DFT results

- cubic triniobium aluminide (Nb$_{3}$Al) (space group Pm$\bar{3}$n), freestanding [111]-oriented nanowire, 0.45 nm in diameter,, 8-atom Al$_{2}$Nb$_{6}$ repeat unit, axial transport at 300 K: PBEsol on rescaled r²SCAN geometries (remark: not checked against measurements; partly reconstructed from the ideal cut; functionals differ widely on its moments) ballistic conductance G$_{b}$ 1.00 G₀, Sharvin conductance per unit area 0.504 ×10¹⁵ S/m², specific ballistic conductance (G/A) divided by its bulk value 0.502, relative conductivity σ/σ$_{bulk}$ (constant-τ approximation, same τ for both) 0.518, G↑/(G↑ + G↓) in the ballistic limit (↑ = majority spin) 50 %